First-principles data

At the PBEsol on HSE06 geometries level, the hydrogen interstitial in MgO (0 charge state, S = 1/2, nearly tetrahedral (Td) symmetry) (remark: this charge is never the stable one) shows a net spin magnetization summed over all H sites of 0.46 electrons, a net spin magnetization summed over all Mg sites of 0.05 electrons and a net spin magnetization summed over all O sites of 0.49 electrons.